Computed values

PET-OMat-S (machine-learned potential) gives AgCuSiTe$_{4}$Zn in #82 a polycrystalline transverse sound velocity of 1.878 km/s and a Debye temperature Θ$_{D}$ from the average sound velocity of 203.7 K. r2SCAN+D3(BJ)-ATM gives AlCuGaO$_{4}$ in #74 a total magnetic moment per atom of 0.14 μB per atom.